Within DFT (r2SCAN), the (114) facet of La2P3Pd4 [I-4m2] (Pd-terminated, with P beneath) is found to have a work function φ of 3.78 eV.
Within DFT (r2SCAN), the (100) facet of L12 Ni3Pt [Pm-3m] (terminated by 2 Ni, with NiPt beneath) is found to have a work function φ of 4.89 eV.
The (001) facet of Cu8O7 [Cm] (terminated by 2 O, with 3 Cu beneath) was studied in DFT (r2SCAN), where its work function φ equals 5.32 eV.
Within DFT (r2SCAN), the (100) surface of Y2Pt2In [P4/mbm] (ending in Pt over Y) is found to have a work function φ of 3.69 eV.
The (100) facet of Cu3Au-type MnNi3 (MnNi-terminated, with 2 Ni beneath) was studied in DFT (r2SCAN), where its work function φ equals 4.51 eV.
Within DFT (r2SCAN), the (0001) facet of Al13La16 [P-62m] (La3Al2-terminated, with 3 La beneath) is found to have a work function φ of 3.05 eV.
Within DFT (r2SCAN), the (10-11) surface of Ba2CaPt7B2 [R-3m] (ending in half a plane of Pt over Ca) is found to have a work function φ of 3.14 eV.
The (001) facet of PdSiTi [Pnma] (Ti-terminated, with Si beneath) was studied in DFT (r2SCAN), where its work function φ equals 3.96 eV.
Within DFT (r2SCAN), the (101) facet of MgPtSi [Pnma] (Mg2Si-terminated, with Pt beneath) is found to have a work function φ of 3.84 eV.
The (103) facet of Ge2Ru2Tb [I4/mmm] (Ru-terminated, with Ge beneath) was studied in DFT (r2SCAN), where its work function φ equals 4.26 eV.
The (100) facet of Fe2Zn20Zr [Fd-3m] (terminated by 2 Zn, with ZrZn4 beneath) was studied in DFT (r2SCAN), where its work function φ equals 4.01 eV.
When ScB2 (P6/mmm) is measured, the work function is 2.9 eV (Richardson constant 4.6 A/cm2K2). Within DFT (r2SCAN), the (10-10) facet of AlB2-type scandium diboride [P6/mmm] (terminated by a half layer of Sc, with B beneath) is found to have a work function φ of 2.76 eV.
The (001) surface of Sc3RuC4 [C2/m] (ending in Sc over 2 C and Ru) was studied in DFT (r2SCAN), where its work function φ equals 2.49 eV.
Within DFT (r2SCAN), the (001) facet of Ba12O19V4 [C2/m] (terminated by 2 O, with 2 O and Ba2V2O2 beneath) is found to have a work function φ of 2.68 eV.
Within DFT (r2SCAN), the (010) facet of Ca5In2N4 [Cmce] (terminated by a half layer of Ca, with InN beneath) is found to have a work function φ of 3.13 eV.
Within DFT (r2SCAN), the (001) facet of Bi2FeO6 [P42/mnm] (terminated by a half layer of FeO2, with BiO2 beneath) is found to have a work function φ of 6.27 eV.